According to PBEsol, ScBi2TiO6 (space group R3) has a density ρ of 7.959 g/cm³, an average nearest-neighbor distance ⟨d_NN⟩ of 2.074 Å, a lattice constant a of 5.742 Å, a c of 13.30 Å and a mean distance d_avg of the 6 nearest atoms from the Sc site of 2.107 Å.
According to PBEsol+D3, matlockite-type BaFCl (space group P4/nmm) (on the lattice of BaFBr) has a theoretical electronic band gap of 5.77 eV.
According to HSE06, Ti4Mn (space group I4/m) has a theoretical electronic band gap of 0.00 eV.
At the r2SCAN-L level, Al4Ni2Fe (space group I4/mmm) shows a net magnetization of 0.18 μB per atom.